First-principles data

Formula & Symmetry & System & Theory & Remark & Yttrium-89 principal hyperfine coupling closest to zero [MHz] & ⁸⁹Y HFC principal value (middle in magnitude) [MHz] & Largest-magnitude principal value of the ⁸⁹Y hyperfine tensor [MHz] \\
\hline
cubic Y2O3 & Ia-3 & substitutional Sc on the Y site, charge +1, spin 1/2, on the Y site with 6 O at a mean 2.28 Å, about C1 symmetry, nucleus: Y with 6 O at 2.22 to 2.34 Å, 2.34 Å from the atom with the most spin & DFT-HSE06 & the isotropic part lacks core polarization & 6.83 & 7.38 & 7.79 \\